Simulation summary

[ωB97M-V/C-PCM//B3LYP-D4 with no outer waters] the aqueous equilibrium [CuF(H2O)5]⁺ + F⁻ ⇌ [CuF2(H2O)4] + H2O (remark: the same calculation in ωB97M-V/SMD missed its lab check): log10 of the binding constant at 25 °C = 14.6
[DFT-r2SCAN] amorphous InGaZnO_x (In/Ga/Zn molar ratio 1/2/1), H atom (neighbours Ga at 1.61 Å (which has 3 O), In at 2.02 Å (5 O); nearest O at 2.67 and 2.73 Å) at an O vacancy holding one H (charge +1; as H on metal; the missing O was bonded to 1 In, 2 Ga and 1 Zn; nearest metals Ga at 1.8 Å, In at 2.0 Å, Ga at 2.5 Å, Zn at 2.6 Å and Ga at 3.7 Å) (remark: such values missed their lab check, which had only other elements; a learned potential made the glass): quadrupole coupling C_Q of ²H = 0.078 MHz, field-gradient asymmetry η = 0.12